First-principles data

Task: estimate the LDA result for Zr3Cu2Pd2Si2 (space group Amm2, #38).
Answer: density of electronic states g(E) within roughly 0.4 eV on either side of the Fermi level 0.476 states/eV per atom

Q: What does rSCAN give for a neutral silicon-on-germanium antisite defect (next to 4 Ge) in SnSi2Ge3 (space group P3m1, #156) (24-atom cell) (remark: doubtful)?
A: The density of electronic states g(E) within roughly 0.4 eV on either side of the Fermi level is 0.034 states/eV per atom.

Task: estimate the SCAN result for HfTiW2O8 (space group P1, #1).
Answer: density of electronic states g(E) within roughly 0.4 eV on either side of the Fermi level 0.426 states/eV per atom

Task: estimate the r2SCAN result for a neutral H interstitial in CsCl-type RuSi (space group Pm-3m) (32-atom cell).
Answer: density of electronic states g(E) within roughly 0.4 eV on either side of the Fermi level 0.173 states/eV per atom

Q: What does PBEsol give for WTiO4 (space group P2_1/c, #14)?
A: The density of electronic states g(E) within roughly 0.4 eV on either side of the Fermi level is 0.529 states/eV per atom.

Task: estimate the rev-vdW-DF2 result for MoSTe (space group P3m1, #156).
Answer: density of electronic states g(E) within roughly 0.4 eV on either side of the Fermi level 0.123 states/eV per atom

Task: estimate the r2SCAN result for Bi substituting for Sn in SnSi3Ge4 (space group P3m1) (1 in 4).
Answer: density of electronic states g(E) within roughly 0.4 eV on either side of the Fermi level 0.129 states/eV per atom

Q: What does r2SCAN give for a neutral vacant germanium site (site 5 of 5) in Pb2Ge5Si5 (space group P3m1, #156) (36-atom cell)?
A: The density of electronic states g(E) within roughly 0.4 eV on either side of the Fermi level is 0.170 states/eV per atom.

Task: estimate the PBEsol result for BaSrPt2Sb6 (space group Amm2, #38).
Answer: density of electronic states g(E) within roughly 0.4 eV on either side of the Fermi level 0.489 states/eV per atom

Q: What does PBE give for copper at the iridium position in Co3Ir (space group P6_3/mmc, #194) (1 in 6)?
A: The density of electronic states g(E) within roughly 0.4 eV on either side of the Fermi level is 1.266 states/eV per atom, the spin polarization near the Fermi level is -17.58 %, the cell spin magnetic moment is 30.22 Bohr magnetons and the maximum local spin moment is 1.604 Bohr magnetons.

Q: What does LDA give for MoAl12 (space group Im-3, #204)?
A: The density of electronic states g(E) within roughly 0.4 eV on either side of the Fermi level is 0.326 states/eV per atom.

Q: What does GFN1-xTB (tight binding) give for phosphorus at the carbon position in Si2CGe (space group Pmn2_1, #31) (12.5% P)?
A: The density of electronic states g(E) within roughly 0.4 eV on either side of the Fermi level is 0.092 states/eV per atom.

Task: estimate the PW91 result for CoNi4Si10 (space group Immm, #71).
Answer: density of electronic states g(E) within roughly 0.4 eV on either side of the Fermi level 0.228 states/eV per atom

Q: What does PBE give for sulfur at the bromine position in La3GaBr3 (space group Pm-3m, #221) (1 in 12)?
A: The density of electronic states g(E) within roughly 0.4 eV on either side of the Fermi level is 0.340 states/eV per atom.

Task: estimate the WC result for iron at the nickel position in skutterudite NiSb3 (25% Fe).
Answer: density of electronic states g(E) within roughly 0.4 eV on either side of the Fermi level 0.410 states/eV per atom

Q: What does r2SCAN give for chlorine at the carbon position (next to 3 Hf, 1 Nb and 2 Ti) in TiHf2NbC4 (space group P-1, #2) (1 in 16)?
A: The density of electronic states g(E) within roughly 0.4 eV on either side of the Fermi level is 0.251 states/eV per atom.

Q: What does PBE give for a neutral tantalum-on-molybdenum antisite defect (next to 8 Al, 3 Cu and 1 Mo) in TaMo2Cu2Al6 (space group Cm, #8) (33-atom cell)?
A: The density of electronic states g(E) within roughly 0.4 eV on either side of the Fermi level is 0.461 states/eV per atom.

Task: estimate the PBE result for a neutral vacant platinum site in Pt2Al3 (space group P-3m1, #164) (30-atom cell).
Answer: density of electronic states g(E) within roughly 0.4 eV on either side of the Fermi level 0.232 states/eV per atom

Q: What does LDA give for gallium at the aluminum position in SrAlSi (space group P-6m2, #187) (1 in 8)?
A: The density of electronic states g(E) within roughly 0.4 eV on either side of the Fermi level is 0.400 states/eV per atom.

Q: What does rSCAN give for N substituting for O (site 2 of 4) in YBCO (YBa2Cu3O7) (14.3% N)?
A: The density of electronic states g(E) within roughly 0.4 eV on either side of the Fermi level is 0.505 states/eV per atom.

Task: estimate the optB86b-vdW result for HfWN2 (space group P-6m2, #187).
Answer: density of electronic states g(E) within roughly 0.4 eV on either side of the Fermi level 0.188 states/eV per atom

Q: What does PBE give for Hf4C3N (space group Pm-3m, #221)?
A: The density of electronic states g(E) within roughly 0.4 eV on either side of the Fermi level is 0.174 states/eV per atom, the arithmetic mean of the Voigt and Reuss shear moduli is 191.6 GPa, the Hill-averaged Young's modulus is 457.4 GPa, the VRH Poisson's ratio is 0.193, the longitudinal wave velocity of the polycrystalline aggregate is 6.270 km/s and the v_t (polycrystal) is 3.865 km/s.

Task: estimate the r2SCAN result for a neutral vacant zirconium site (site 2 of 2) in Zr2NbMoN4 (space group Pmm2, #25) (32-atom cell).
Answer: density of electronic states g(E) within roughly 0.4 eV on either side of the Fermi level 0.337 states/eV per atom

Q: What does PBEsol give for BeZn5 (space group R32, #155)?
A: The density of electronic states g(E) within roughly 0.4 eV on either side of the Fermi level is 0.191 states/eV per atom, the isotropically averaged Drude plasma energy is 8.506 eV, the Drude ħω_p (ab-plane component) is 6.892 eV, the c-axis unscreened plasma energy is 11.05 eV, the ρ × λ (directional average) is 10.04 10⁻¹⁶ Ω m² and the (ρλ)_ab is 14.21 10⁻¹⁶ Ω m².

Q: What does PBEsol+D3(BJ) give for P2SeS2 (space group Cm, #8) (remark: doubtful)?
A: The density of electronic states g(E) within roughly 0.4 eV on either side of the Fermi level is 0.097 states/eV per atom.

Q: What does r2SCAN give for a neutral vacant aluminum site in TiNbRu4Al2 (space group R-3m, #166) (32-atom cell) (remark: doubtful)?
A: The density of electronic states g(E) within roughly 0.4 eV on either side of the Fermi level is 0.629 states/eV per atom.

Q: What does revTPSS give for ZrTiGe2Si2 (space group F222, #22)?
A: The density of electronic states g(E) within roughly 0.4 eV on either side of the Fermi level is 0.353 states/eV per atom.

Q: What does LDA give for a neutral C interstitial in TiWAlC (space group P-3m1) (32-atom cell)?
A: The density of electronic states g(E) within roughly 0.4 eV on either side of the Fermi level is 0.380 states/eV per atom.

Task: estimate the PBEsol result for silicon at the arsenic position in AgPAsI (space group Pmm2, #25) (1 in 8).
Answer: density of electronic states g(E) within roughly 0.4 eV on either side of the Fermi level 0.343 states/eV per atom

Q: What does PBE give for a neutral vacant nitrogen site (site 1 of 3) in Zr6CN3 (space group R3, #146) (30-atom cell)?
A: The density of electronic states g(E) within roughly 0.4 eV on either side of the Fermi level is 0.617 states/eV per atom.

Task: estimate the PBEsol result for Sn substituting for Al in Ti4Al2CN (space group P-3m1) (1 in 8).
Answer: density of electronic states g(E) within roughly 0.4 eV on either side of the Fermi level 0.424 states/eV per atom

Task: estimate the rev-vdW-DF2 result for zinc at the aluminum position in AgSb2AlTe5 (space group P3m1, #156) (1 in 4).
Answer: density of electronic states g(E) within roughly 0.4 eV on either side of the Fermi level 0.290 states/eV per atom